Calculated properties

HSE06 gives a V_O complex with 2 N replacing 2 neighboring O, near the a-HfO₂/a-In₂O₃ interface (in the amorphous In₂O₃, 1.3 Å away from interface 1) (remark: one site in one model; the defect moves or rebonds away from this site) a total spin moment in charge state +6 of 0.00 Bohr magnetons.
optB88-vdW//rev-vdW-DF2 gives the reaction Ru(CH2CHCH2)2(cod)* → Ru(CH2CHCH2)(CH2CHCH)(cod)* + H* on Ru(0001) precovered with 7.5 CO per nm² (1.59 nm² cell, cod: 1,5-cyclooctadiene) (remark: the same calculation in rev-vdW-DF2 missed its lab check on clean surfaces' barriers; any barrier to entering the layer is left out) an energy of the activated complex relative to the reactant in the gas phase of -0.96 eV.